Simulation summary

CsHgTlCl6 (cesium mercury thallium chloride) (space group P312), (11-20) face, 3.4 Å thick film / PBEsol / calculated smallest direct gap: 2.873 eV
Sc5C (scandium carbide) (space group R-3m), phosphorus-for-carbon substitution (PC), 1 of 4 replaced / PBEsol / substitution energy: -0.69 eV
Mg2GeSiN4 (space group Pmn21), Fe substituting for Si, 1 in 4 / r²SCAN+rVV10 / calculated widest gap near the Fermi level: 0.890 eV / calculated gap between filled and empty levels: 0.350 eV
Sc2TaB2 (scandium tantalum boride) (space group C2/c) / MS-B86bl / calculated band gap: 0.00 eV
Sm2BiO2 (samarium bismuth oxide) (space group I4/mmm) / BEEF-vdW / density of states within about 0.2 eV of the Fermi level: 2.491 states/eV per atom / spin polarisation near the Fermi level: 94.53 % / largest spin moment on one atom: 5.170 μB
Zr-Ti-Al compound Zr2TiAl3 (space group P63/mmc), (10-10) face, 4.7 Å thick film / BEEF-vdW / work function: 4.02 eV
hexagonal diamond silicon (space group P63/mmc), substitutional tellurium (TeSi), 1 of 72 replaced / LDA (remark: doubtful: it includes the strain energy of another functional's geometry) / substitution energy: 1.54 eV
Ca4Y3ScTe8 (space group R-3m), neutral Y interstitial, 32-atom cell / HISS / density of states within about 0.4 eV of the Fermi level: 0.443 states/eV per atom
Ru-Co-Ni-Rh compound Ru4Co4Ni3Rh (space group Fmm2) / PBEsol / volume: 11.8 Å³/atom
Sr-Mg-Zn compound Sr2Mg6Zn3 (space group P-62m), (10-10) face, 22.1 Å thick film / HSE06 (remark: doubtful) / density of states within about 0.2 eV of the Fermi level: 0.509 states/eV per atom
Pd5Ag4Zn (space group P4/mmm), (110) surface, 4.0 Å film / PET-OMAD-S (machine-learned potential) / surface energy: 1.46 J/m2
PbSe2 (lead diselenide) (space group I4/mcm), (100) face, 9.6 Å thick film / HISS+SOC / calculated band gap: 0.22 eV
Sc2CoSi2 (scandium cobalt silicide) (space group P4/mbm), (100) face, 15.2 Å thick film / PBEsol / work function: 3.59 eV
6R-tantalum diselenide, bismuth-for-selenium substitution (BiSe) (site 1 of 4), 1 of 16 replaced / r2SCAN (remark: doubtful: the cells may differ in a second way, such as a distortion that only some of them made, so their differences needn't come from the stated change) / density of states within about 0.4 eV of the Fermi level: 0.518 states/eV per atom
CuO2Br (space group R-3m), (11-20) face, 7.9 Å thick film / HISS / density of states within about 0.2 eV of the Fermi level: 0.062 states/eV per atom / spin polarisation near the Fermi level: 21.33 % / largest spin moment on one atom: 1.025 μB
Ag-Cu compound AgCu9 (space group C2/m), (100) face, 8.1 Å thick film / PET-MAD-S 1.6 (machine-learned potential) / surface energy: 1.84 J/m2
Y-Ni-Pb compound Y5NiPb3 (space group P63/mcm), neutral yttrium on the lead site (YPb), 36 atoms per supercell, pure elements as reference / PET-OMat-S (machine-learned potential) / formation energy: 2.21 eV
K3RbLi4Te4 (potassium rubidium lithium telluride) (space group I4mm) / HSE06 / volume: 30.6 Å³/atom
IrBiSe (space group P213), (001) surface, 12.6 Å film / mTASK / electron affinity: 3.91 eV
hexagonal magnesium boron nitride, arsenic-for-magnesium substitution (AsMg) (4-fold site), 1 of 18 replaced / SevenNet-0 (machine-learned potential) / substitution energy: 2.69 eV
Pd-In compound PdIn4 (space group P4/nbm), (001) face, 17.4 Å thick film / CHGNet 0.3.0 (machine-learned potential) / surface energy: 0.11 J/m2
Mn-Pd-Au compound Mn2PdAu3 (space group Cmmm), neutral vacant manganese site (VMn), 36-atom host supercell / r2SCAN / mean outward shift of the defect site's first shell of neighbours: -0.026 Å / largest shift of a host atom: 0.075 Å
NaAlSe2 (sodium aluminum selenide) (space group I-42d), (110) face, 7.0 Å thick film / r2SCAN / ionization potential: 5.62 eV
Na2Te3Mo3O16 (space group C2), neutral interstitial lithium (Li_i), 24 atoms per supercell, pure elements as reference / PBEsol / formation energy: -1.40 eV
AlB2N2P (space group I-4m2), (100) face, 7.4 Å thick film / r²SCAN+D3(BJ)-ATM / ionization potential: 4.40 eV
Ge2AlTaO6 (space group R3), sheet, 1 layer / mTASK / ionization potential: 6.35 eV
Y-Pd-Zn compound Y3PdZn2 (space group P4/mmm) / r²SCAN+SOC / density of states within about 0.2 eV of the Fermi level: 0.627 states/eV per atom
Mg2Zn3S4Te (space group R3m) / PBEsol / bulk modulus: 61 GPa
Cu6ZnO8 (copper zinc oxide) (space group Fm-3m), aluminum-for-zinc substitution (AlZn), 1 of 4 replaced / r2SCAN / lattice constant a: 8.988 Å / mean distance from the doped site to its 8 nearest neighbours: 2.112 Å / change in volume per atom: -0.466 %
Hf2TaS5Te (space group Cm), 2D form, 1 ML / HSE06+D3(BJ) (remark: doubtful: it includes the strain energy of another functional's geometry) / formation energy: -1.32 eV/atom
Co-Pt-Ni-Al compound CoPtNi2Al2 (space group P4mm), ruthenium-for-cobalt substitution (RuCo), 1 of 4 replaced / r2SCAN (remark: doubtful) / net spin moment of the cell: 6.318 μB
LiMnF4 (lithium manganese fluoride) (space group P21/c) / PBEsol+DMFT / largest lasting moment of a d shell in the paramagnet: 3.925 μB / largest instantaneous moment of a d shell: 3.975 μB